Q: What does SevenNet-l3i5 (machine-learned potential) give for YGeTaO6 (P312)?
A: The lowest ω_opt(Γ) (< 0 if imaginary) is 84.91 cm-1.

Task: estimate the GGA-PBEsol result for Al2 La1 Pd1 Pt1 (P4/nmm).
Answer: D(E) averaged from about 0.2 eV below to about 0.2 eV above EF 0.752 states/eV per atom

Task: estimate the r2SCAN meta-GGA result for Pd3 Pt3 Y2 (Pmmm) (+3% biaxial strain in the (001) plane).
Answer: D(E) averaged from about 0.2 eV below to about 0.2 eV above EF 0.636 states/eV per atom, strain-induced change in total energy 15.06 meV per atom and average of the two in-plane principal stresses (tension taken as positive) 4.432 GPa

Task: estimate the GGA-PBEsol result for Ag3 Ca2 Ga1 (R-3m).
Answer: V/N 20.7 A^3/atom

Task: estimate the DFT-LDA result for C4 Mg1 N8 Zn3 (R-3m).
Answer: V/N 10.3 A^3/atom

Task: estimate the GGA-PBEsol result for Ag1 Co1 La2 (R-3m).
Answer: V/N 25.6 A^3/atom

Task: estimate the RS-DDH result for Br2 I1 Sc1 (C2/m) (-2.4% biaxial strain in the (001) plane).
Answer: calculated bandgap 4.09 eV

Q: What does GGA-PBEsol give for C2 La2 Zn1 (I4/mmm)?
A: The D(E) averaged from about 0.2 eV below to about 0.2 eV above EF is 0.312 states/eV per atom.

Q: What does r2SCAN meta-GGA give for kyanite (Al2SiO5)?
A: The longest Al bond length in the first coordination shell is 1.988 angstrom.

Task: estimate the PET-OMat-S (machine-learned potential) result for Nb2 Pd1 Ta8 (C2/m).
Answer: formation energy -0.07 eV per atom

Q: What does rVV10 give for C8H20Cl4Se2Sn (P2_1/c) (at 0.5 GPa)?
A: The calculated bandgap is 2.24 eV.

Task: estimate the vdW-DF-cx result for Pt1 S2 Se2 V1 (Pm) (on the lattice of TaPtS2Se2).
Answer: magnetic moment 0.16 Bohr magnetons per atom